[PBEsol] ZrMoN2 [R-3m], at 20 GPa: mean density of states in a window of roughly ±0.2 eV centred on EF = 0.487 states/eV per atom, mean Fermi velocity ⟨vF⟩ = 5.291 10⁵ m/s
[PBE] tetragonal MnFePd2 [No. 119], lattice fixed to that of MnFeNi2: mean density of states in a window of roughly ±0.2 eV centred on EF = 1.008 states/eV per atom, mean Fermi velocity ⟨vF⟩ = 2.690 10⁵ m/s, spin polarization P close to the Fermi level = -26.66 %, maximum local spin moment = 3.191 μ_B
[LDA] TiNbAl6 [C2/m], +1% biaxial strain in the (100) plane: mean density of states in a window of roughly ±0.2 eV centred on EF = 0.340 states/eV per atom, energy difference ΔE with respect to the unstrained lattice = 2.835 meV/atom, mean in-plane stress σ∥ (positive = tensile) = 3.006 GPa
[PBEsol] B2 VRu, under biaxial strain of +2% in the (001) plane: mean density of states in a window of roughly ±0.2 eV centred on EF = 1.588 states/eV per atom, mean Fermi velocity ⟨vF⟩ = 2.964 10⁵ m/s, energy difference ΔE with respect to the unstrained lattice = 10.03 meV/atom, mean in-plane stress σ∥ (positive = tensile) = 5.474 GPa
[WC] LaPd2Si2 [I4/mmm]: mean density of states in a window of roughly ±0.2 eV centred on EF = 0.524 states/eV per atom
[optB86b-vdW] monoclinic SnPtS2Te2 [No. 10], under biaxial strain of -1.5% in the (001) plane: mean density of states in a window of roughly ±0.2 eV centred on EF = 0.260 states/eV per atom
[GFN1-xTB (tight binding)] hexagonal NbWS2Se2 [No. 187], ε_[0001] = +3%, uniaxial: mean density of states in a window of roughly ±0.2 eV centred on EF = 0.839 states/eV per atom, energy difference ΔE with respect to the unstrained lattice = 3.572 meV/atom, applied uniaxial stress (σ > 0 for tension) = 1.961 GPa
[r2SCAN+rVV10] orthorhombic PdAuAg2 [No. 25], under biaxial strain of -3% in the (001) plane (remark: doubtful: the k-mesh, or the interpolation on it, may be too coarse): mean density of states in a window of roughly ±0.2 eV centred on EF = 0.268 states/eV per atom, mean Fermi velocity ⟨vF⟩ = 10.17 10⁵ m/s
[PBEsol] orthorhombic In3N2Sb [No. 44] (remark: doubtful): mean density of states in a window of roughly ±0.2 eV centred on EF = 0.177 states/eV per atom
[TPSS] orthorhombic Cu4CoNiSn2 [No. 38], ε_[001] = +2.4%, uniaxial: mean density of states in a window of roughly ±0.2 eV centred on EF = 0.561 states/eV per atom
[rev-vdW-DF2] hexagonal NbMoSe4 [No. 187]: mean density of states in a window of roughly ±0.2 eV centred on EF = 0.491 states/eV per atom
[SCAN] TiIn3N4 [Pm-3m]: mean density of states in a window of roughly ±0.2 eV centred on EF = 0.413 states/eV per atom
[PBEsol] Hf2TiSe6, sheet, +2% uniaxial strain along a shortest lattice vector, other dimensions held: mean density of states in a window of roughly ±0.2 eV centred on EF = 0.184 states/eV per atom, energy difference ΔE with respect to the unstrained lattice = 2.573 meV/atom, uniaxial stress as force per unit width (positive for tension) = 1.237 N/m
[PBE] Zn2Si2S3Te3 [C2/m], +3% shear strain between [001] and [010]: mean density of states in a window of roughly ±0.2 eV centred on EF = 0.287 states/eV per atom, energy difference ΔE with respect to the unstrained lattice = 1.071 meV/atom, σ_shear = 0.491 GPa
[PBE] trigonal Pb3Ge5 [No. 156]: mean density of states in a window of roughly ±0.2 eV centred on EF = 0.337 states/eV per atom
[LAK] LaAlRu [Imma], +2.25% biaxial strain in the (001) plane: mean density of states in a window of roughly ±0.2 eV centred on EF = 0.569 states/eV per atom
[PBE] trigonal Tl2MnCoCl6 [No. 164]: mean density of states in a window of roughly ±0.2 eV centred on EF = 0.735 states/eV per atom, spin polarization P close to the Fermi level = -54.15 %, maximum local spin moment = 4.346 μ_B
[RPBE+D3] C15b MgCu4Sn (remark: doubtful): mean density of states in a window of roughly ±0.2 eV centred on EF = 0.148 states/eV per atom
[PBEsol] rhombohedral Bi3Sb2Te5 [No. 166], ε_[0001] = +1%, uniaxial: mean density of states in a window of roughly ±0.2 eV centred on EF = 0.569 states/eV per atom, energy difference ΔE with respect to the unstrained lattice = 0.360 meV/atom, applied uniaxial stress (σ > 0 for tension) = 0.232 GPa
[r2SCAN+rVV10] InB3N4 [P-6m2]: mean density of states in a window of roughly ±0.2 eV centred on EF = 0.081 states/eV per atom
[LDA] Ni3Ru4 [C2/m]: mean density of states in a window of roughly ±0.2 eV centred on EF = 1.127 states/eV per atom
[PBE] hexagonal WMoO2S2 [No. 187]: mean density of states in a window of roughly ±0.2 eV centred on EF = 0.113 states/eV per atom
[PBEsol] tetragonal SnCdSe2 [No. 123], ε_[001] = -2.4%, uniaxial: mean density of states in a window of roughly ±0.2 eV centred on EF = 0.195 states/eV per atom
[PBE] tetragonal NaZn2In2 [No. 139]: mean density of states in a window of roughly ±0.2 eV centred on EF = 0.325 states/eV per atom